[SCAN] LaSi2Al2 [I4/mmm], with the lattice vectors of LaGa2Al2: density of states within about 0.2 eV of the Fermi level = 0.507 states/eV per atom
[HSEsol] Ir7In [Fm-3m]: density of states within about 0.2 eV of the Fermi level = 0.703 states/eV per atom
[AM05] BaSbSi [P-6m2], with the lattice vectors of BaGeSi: density of states within about 0.2 eV of the Fermi level = 0.507 states/eV per atom
[HSE12s] CuIn2 [Fm-3m]: density of states within about 0.2 eV of the Fermi level = 0.286 states/eV per atom, mean Fermi velocity = 15.40 10⁵ m/s
[DFT-LDA] inverse Heusler Mn2FeAl [F-43m], with the lattice vectors of Mn2FeGa (remark: doubtful): density of states within about 0.2 eV of the Fermi level = 1.443 states/eV per atom, mean Fermi velocity = 1.186 10⁵ m/s, spin polarisation near the Fermi level = 67.15 %, largest spin moment on one atom = 1.619 μB
[DFT (PBEsol)] TiVN [P4/nmm]: density of states within about 0.2 eV of the Fermi level = 0.464 states/eV per atom, shear modulus (Hill average) = 137.2 GPa, Young's modulus (Hill average) = 346.6 GPa, elastic constant C11 = 402.1 GPa, elastic constant C12 = 187.3 GPa, elastic constant C13 = 143.2 GPa
[r2SCAN meta-GGA] WPd3 [I4/mmm], at 5 GPa: density of states within about 0.2 eV of the Fermi level = 0.603 states/eV per atom, mean Fermi velocity = 4.255 10⁵ m/s
[MS0] ScZrF6 [Fm-3m]: density of states within about 0.2 eV of the Fermi level = 0.646 states/eV per atom
[SG4] Y3Pd2Ga [P4/mmm]: density of states within about 0.2 eV of the Fermi level = 0.592 states/eV per atom
[HSE06 hybrid DFT] YOsH6 [R-3m]: density of states within about 0.2 eV of the Fermi level = 0.016 states/eV per atom
[BEEF-vdW] MgCdPt2In2 [P-4m2]: density of states within about 0.2 eV of the Fermi level = 0.430 states/eV per atom
[AM05] Cr2InB2 [Cmmm], uniaxial strain ε = +3% along [010]: density of states within about 0.2 eV of the Fermi level = 0.719 states/eV per atom